DFT results

| formula | space group | system | theory | remark | result | observed |
|---|---|---|---|---|---|---|
| (11-20)-oriented Ca2N surface | R-3m | thickness t = 7.1 Å | PBEsol | - | surface energy 0.84 J m-2 | - |
| (11-20)-oriented CdInAlO4 surface | R3m | thickness t = 5.0 Å | PBE+D3 | - | calculated direct gap Eg,dir 1.060 eV | - |
| (010)-oriented ordered In0.5Ga0.5N surface | Pmc2_1 | thickness t = 5.8 Å | PBEsol | - | average nearest-neighbour interatomic distance 1.952 angstrom; z_max − z_min of the slab's atomic positions 3.764 angstrom; smallest interatomic separation 1.914 angstrom | - |
| TiSnO4 | I-4m2 | indium replacing tin, site fraction 1/5 | PBE | - | energy of substitution 2.00 eV | - |
| ordered Na0.5Li0.5Ta0.5Nb0.5O3 | R3 | - | PBEsol | - | ΔEf -2.73 eV/atom | - |
| (101)-oriented t-ZrO2 surface | - | thickness t = 8.8 Å | PBE | - | electron affinity 3.07 eV | ZrO2 (phase not stated): electron affinity 2.4 eV |
| GaAl2AsSb2 | P3m1 | - | PBE | - | shear modulus (VRH average) 31.25 GPa; Hill-averaged Young's modulus 78.08 GPa; single-crystal elastic constant C11 97.86 GPa; single-crystal elastic constant C12 32.04 GPa; single-crystal elastic constant C13 25.16 GPa; single-crystal elastic constant C33 106.3 GPa | - |
| (110)-oriented CsTlClI surface | P4mm | thickness t = 13.7 Å | WC | - | VBM depth below vacuum 5.01 eV | - |
| (100)-oriented orthorhombic Ag2Se surface | - | thickness t = 9.0 Å | rSCAN | doubtful: it includes the strain energy of another functional's geometry | surface energy 0.21 J m-2 | - |
| Hf2TiCN2 | P-3m1 | Zr substituting for Ti, 1 in 4 | PBE | - | density of states within about 0.4 eV of the Fermi energy 0.335 states/eV per atom | - |
| ordered Ba3Si0.5Ge0.5O5 | I-42m | - | rigid-ion Morse (force field) | - | shear modulus (VRH average) 35.46 GPa; Hill-averaged Young's modulus 89.18 GPa; maximum phonon frequency at Γ (simulation cell) 892.0 cm^-1; Poisson's ratio (Voigt–Reuss–Hill average) 0.258; longitudinal wave speed cL in a polycrystal 4.335 km s⁻¹; transverse elastic wave velocity in the polycrystal 2.478 km s⁻¹ | - |
| (001)-oriented RuPtGeSi surface | P2_1 | thickness t = 9.9 Å | PBE | - | surface energy 1.46 J m-2 | - |
| Co | Fd-3m | (111) surface, 5.6 Å film | PBE | - | calculated energy band gap 0.00 eV | bulk Co (phase not stated): band gap 0 eV (a metal, no gap) |
| (100)-oriented MgCu2O3 surface | Pmmn | thickness t = 8.1 Å | PBE | - | net spin moment 0.00 μB/atom | - |
| CsAuI2Cl | I4/mmm | - | PBEsol | doubtful: the cell and its end members may not have kept one structure | E_mix (ref. CsAuCl3 and CsAuI3, both I4/mmm) 1.745 meV/atom | - |
| TiTa2NbC4 | P2/m | - | LDA | - | density of states within about 0.4 eV of the Fermi energy 0.327 states/eV per atom | - |